Compound & Space group & Theory & Calculated band-gap energy [eV] \\
\hline
Mn$_2$MgNa$_3$O$_6$ & P1, no. 1 & hybrid DFT (HSE06) & 2.47 \\
Sr$_3$SeS$_2$ & P$\bar{3}$m1, no. 164 & GW (G0W0 from r2SCAN) & 4.12 \\
Co7Se8 & P3121 & DFT (r2SCAN) & 0.00 \\
MnSrRb$_2$I$_6$ & R$\bar{3}$, no. 148 & hybrid DFT (HSE06) & 4.35 \\